Computed values

formula	symmetry	case	functional	remark	result
Ni2InSn	Fm-3m, no. 225	+1% (001) biaxial strain	PET-OMat-S (machine-learned potential)	-	E_strain 0.939 meV/atom; average in-plane stress (tensile positive) 0.947 GPa
RbVMnO6	Imma	+2.25% biaxial strain in the (100) plane, other dimensions held	DFT (LDA)	doubtful	E_strain 12.41 meV/atom